Simulation summary

With r2SCAN, we obtain for Cs2Hg2F7 [P-1] a hole mass (along a) of 1.1 m_e, a hole mass (at 17° from [01−1]) of 7.9 m_e and a hole mass (at 20° from the normal to the ab plane) of 22 m_e.

With r2SCAN, we obtain for Sc₂MgGe₂ [P4/mbm, No. 127] a volume of 19.3 Å³ per atom.

With r2SCAN, we obtain for RuCuZn [P4/nmm, No. 129] a permittivity at 633 nm (ε1) of -6.2 and a permittivity at 633 nm (ε2) of 36.

Calculations on BaCu₄VO(PO₄)₄ [P42₁2, No. 90] with r²SCAN+U yield a largest spin moment within a sphere of 0.73 μB and a best other order less best altermagnet of -2.0 meV per magnetic atom.